When Mn_Si in zinc-blende Si0.5Ge0.5 (No. 216) (an ordered alloy, charge -1, spin 2, about Cs symmetry, nucleus: Ge with 3 Si at 2.37 to 2.38 Å and 1 Mn at 2.46 Å, 2.46 Å from the atom with the most spin) is calculated with HSE06 (remark: may be spin-contaminated; the isotropic part lacks core polarization), the ⁷³Ge principal hyperfine coupling constant of smallest magnitude is 4.83 MHz, the ⁷³Ge A-tensor principal component (second largest in magnitude) is 5.08 MHz and the ⁷³Ge principal hyperfine coupling constant (largest in magnitude) is 5.23 MHz.